Calculated properties

The reaction GaCl3(g) → GaCl2* + Cl* (dissociative adsorption; GaCl2 goes to the N atom and Cl to the Al atom) at two bonded surface atoms (bare Al and bare N) on clean AlN (10-10) (1.23 nm² supercell) was studied in HSE06-D3(BJ)//r²SCAN+rVV10 (remark: r2SCAN+rVV10 missed its lab check on barriers; a higher saddle may lie on the way; the saddle covers only a later part of the step; the saddle may be that of another motion), where its activation energy from the adsorbed state equals 0.12 eV, its apparent activation energy (TS relative to the separated reactants) equals -4.13 eV and its reverse barrier equals 0.25 eV.
Within ωB97M-V//r²SCAN+rVV10, the etch step (*Ge)(*GeF)(*Si)SiF + HF(g) → (*Ge)(*Si)SiF2 + *GeHF (HF breaking the Si-Ge dimer bond) on Si0.5Ge0.5(100)-(2×1) with one F per dimer atom (Si site, starting bonds (Å): F 1.59, Si 2.36, Ge 2.39, Ge 2.47, cell 1.22 nm²) (remark: r2SCAN+rVV10 missed its lab check on barriers; one random arrangement of the alloy) is found to have an activation energy from the adsorbed state of 1.40 eV, an energy of the transition state relative to the isolated reactants of 0.94 eV and a reverse barrier of 2.80 eV.
The reaction Cl* + H* → HCl(g) (recombinative desorption) with one atom from each of two neighbouring top atoms that aren't dimerised (SiH-Cl and SiH-H) on Si(001)-2×1:H (otherwise fully H-covered) at −3.0% in-plane strain (2.22 nm² supercell) was studied in RPBE//r²SCAN+rVV10 (remark: r2SCAN+rVV10 missed its lab check on barriers; a lower path may exist), where its barrier height equals 1.90 eV and its backward barrier from the adsorbed products equals 1.53 eV.
The reaction phenol → OPh* + H* (by O-H scission) on clean (110) facet of W (surface cell area 1.13 nm²) was studied in r²SCAN+rVV10 (remark: this method missed its lab check on barriers), where its activation barrier from the adsorbed state equals 0.33 eV and its apparent barrier (transition state vs. separated reactants) equals -2.82 eV.
The reaction SiH3CH3(g) → SiH2CH3* + H* (dissociative adsorption) at the two atoms of one dimer (bare Si and bare Si) on clean Si(001)-2×1, with one As atom just under the site (2.36 nm² cell) was studied in RPBE//r²SCAN+rVV10 (remark: r2SCAN+rVV10 missed its lab check on barriers; its electronic state is in doubt), where its activation energy from the adsorbed state equals 0.24 eV, its apparent activation energy (TS relative to the separated reactants) equals 0.38 eV, its reverse barrier equals 1.82 eV and its energetic span of the reaction path (largest rise from any state to a later one) equals 0.38 eV.
The etch step (*O)2SiF2 + HF(g) + HF(g) → (*O)SiF3 + *OH + HF(g) (HF breaking the Si-O back bond, with a second HF as the proton's relay; once the site has reacted with 1 HF) on hydroxylated low-cristobalite SiO2(101) with 4.9 non-geminal silanols per nm² (1.63 nm² supercell) was studied in HSE06-D3(BJ)//r²SCAN+rVV10 (remark: r2SCAN+rVV10 missed its lab check on barriers; a higher saddle may lie on the way), where its activation energy from the adsorbed state equals 1.56 eV, its energy of the transition state relative to the isolated reactants equals 0.28 eV and its backward barrier from the adsorbed product state equals 1.01 eV.
Within r²SCAN+rVV10, the reaction O-AlMe(OiPr)* → O-AlHMe* + Me2C=O (β-hydride elimination; following O-H* + AlMe2(OiPr) → O-AlMe(OiPr)* + CH4; the grafted Al is bonded to one O and one OH of the surface) on hydroxylated α-Al2O3(0001), with 15.3 bridging OH per nm² (1.37 nm² cell) (remark: not checked against measurements; a lower path may exist) is found to have a barrier height of 2.33 eV, a backward barrier from the adsorbed products of 0.44 eV and an Ea,overall incl. desorption (largest energy increase from any state to a later one) of 2.55 eV.
Within ωB97M-V//r²SCAN+rVV10, the reaction GeH4(g) → GeH3* + H* (dissociative adsorption; GeH3 goes to the N atom and H to the Ga atom) at two bonded surface atoms (bare Ga and bare N) on clean GaN(10-10) (1.32 nm² cell) (remark: r2SCAN+rVV10 missed its lab check on barriers) is found to have an activation energy from the adsorbed state of 0.45 eV, an apparent activation energy (TS relative to the separated reactants) of -0.01 eV, a reverse barrier of 2.08 eV and an energetic span of the reaction path (largest rise from any state to a later one) of 0.45 eV.